Computed values

LaCeAg2Sb4 (P4mm) / r2SCAN+rVV10 / average volume per atom: 25.9 A^3/atom
Cu2TiSn (P63/mmc, no. 194) / r2SCAN meta-GGA / average volume per atom: 15.6 A^3/atom
Mg2ZnIn (P4/mmm, no. 123) / r2SCAN meta-GGA / average volume per atom: 20.1 A^3/atom
Ta3P6TeO24 (R3, no. 146) / r2SCAN meta-GGA / average volume per atom: 14.5 A^3/atom
Mg2AuZn (Cmcm) / r2SCAN meta-GGA / average volume per atom: 17.9 A^3/atom
RbGeIO6 (P312, no. 149) / r2SCAN meta-GGA / average volume per atom: 15.7 A^3/atom
PtAg2Au5 (Pbam, no. 55) / r2SCAN meta-GGA / average volume per atom: 17.1 A^3/atom
Fr2Pd3NpS6 (Fmmm, no. 69) / r2SCAN+rVV10 / average volume per atom: 26.6 A^3/atom
Tl2HgNpBr6 (R3, no. 146) / r2SCAN+rVV10 / average volume per atom: 39.6 A^3/atom
Ba3AgGa2 (Cmmm, no. 65) / r2SCAN meta-GGA / average volume per atom: 33.9 A^3/atom
HgAsP (Cm, no. 8) / r2SCAN+rVV10 / average volume per atom: 22.8 A^3/atom
Rb2BiNpTe4 (P2/m) / r2SCAN+rVV10 / average volume per atom: 38.6 A^3/atom
yttrium scandium gallium garnet (YSGG) / r2SCAN meta-GGA / average volume per atom: 12.2 A^3/atom
ZrTiCu2 (P4/mmm, no. 123) / r2SCAN meta-GGA / average volume per atom: 15.8 A^3/atom
La2Cu4GaAl (P-3m1, no. 164) / r2SCAN meta-GGA / average volume per atom: 19.7 A^3/atom
Ti4Fe3Rh (P4/mmm, no. 123) / r2SCAN meta-GGA / average volume per atom: 13.6 A^3/atom
Mg3Pd4In4 (Immm) / r2SCAN meta-GGA / average volume per atom: 18.9 A^3/atom
Y4IrAl (F-43m) / r2SCAN meta-GGA / average volume per atom: 25.8 A^3/atom
Mn2BrF3 (P-3m1, no. 164) / r2SCAN+U+rVV10 / average volume per atom: 17.9 A^3/atom
LaMg3Cu8 (R3m, no. 160) / r2SCAN meta-GGA / average volume per atom: 15.3 A^3/atom
RuAuAl2 (Cmmm, no. 65) / r2SCAN meta-GGA / average volume per atom: 14.4 A^3/atom
Ba4PdSeBr2 (P2/m, no. 10) / r2SCAN+rVV10 / average volume per atom: 36.5 A^3/atom
La5CuAg4 (P4/mmm, no. 123) / r2SCAN meta-GGA / average volume per atom: 27.0 A^3/atom
CeUO4 (R-3m, no. 166) / r2SCAN+U / average volume per atom: 13.7 A^3/atom